HSE06+D3(BJ) run on ordered HfS1.75Te0.25 (Pm) finished: calculated Eg = 0.2 eV
PBEsol+DMFT run on InNbHf (I4mm) finished: calculated Eg = 0.0 eV
PBEsol+DMFT run on Al6CuIrTi (P4mm) finished: calculated Eg = 0.0 eV
DFT (LDA) run on V3Sb (Pm-3n), at the lattice parameters of V3Ge finished: calculated Eg = 0.0 eV; vs experimental value: unstrained V3Sb (A15, Pm-3n): band gap = 0 eV (a metal, no gap)
r²SCAN+rVV10 run on NiAsTe (P3m1) finished: calculated Eg = 0.0 eV
HSEsol run on Nb4Al (C2/m) finished: calculated Eg = 0.0 eV
DFT-r2SCAN run on ordered AlP0.6As0.4 (C2) finished: calculated Eg = 1.8 eV
DFT-PBEsol run on SnAg2BeTe4 (I-4) finished: calculated Eg = 0.3 eV